{"compound": "CsReSe4", "space_group": "No. 141", "method": "DFT (r2SCAN)", "remark": "doubtful: it includes the strain energy of another functional's geometry", "formation energy [eV/atom]": -0.5}
{"compound": "Pd3AlPb2I2", "space_group": "No. 44", "method": "r²SCAN+rVV10", "remark": "doubtful: it includes the strain energy of another functional's geometry", "formation energy [eV/atom]": -0.4}
{"compound": "PbSnP2", "space_group": "P-6m2", "method": "rSCAN", "remark": "doubtful: it includes the strain energy of another functional's geometry", "formation energy [eV/atom]": 0.1}
{"compound": "Cd3PSb", "space_group": "No. 67", "method": "DFT (PBEsol)", "formation energy [eV/atom]": 0.1}
{"compound": "Ge2SbScSe5", "space_group": "P3m1", "method": "MACE-MPA-0 (machine-learned potential)", "remark": "doubtful: it includes the strain energy of another functional's geometry", "formation energy [eV/atom]": -0.6}
{"compound": "CaPbZrTiO6", "space_group": "Pmm2", "method": "MACE-MPA-0 (machine-learned potential)", "remark": "doubtful: it relaxed to a cell whose proportions differ from the given one's by over 8%", "formation energy [eV/atom]": -2.9}
{"compound": "ordered Cd0.5Zn0.5Hf2O5", "space_group": "No. 38", "method": "LAK", "remark": "doubtful: it includes the strain energy of another functional's geometry", "formation energy [eV/atom]": -3.3}
{"compound": "ordered Mg0.5Cd0.5Se", "space_group": "No. 122", "method": "SevenNet-l3i5+D3(BJ) (machine-learned potential)", "formation energy [eV/atom]": -0.9}
{"compound": "Pb2HfTiO6", "space_group": "R3m", "method": "DFT (r2SCAN)", "remark": "doubtful: it includes the strain energy of another functional's geometry", "formation energy [eV/atom]": -2.7}
{"compound": "NbPtSe4", "space_group": "No. 10", "method": "PBE+D3(BJ)", "formation energy [eV/atom]": -0.4}
{"compound": "Ba2CeSnO6", "space_group": "No. 123", "method": "MACE-MPA-0 (machine-learned potential)", "formation energy [eV/atom]": -2.8}
{"compound": "GaAlNSb", "space_group": "No. 25", "method": "BLYP", "remark": "doubtful: it includes the strain energy of another functional's geometry", "formation energy [eV/atom]": -0.2}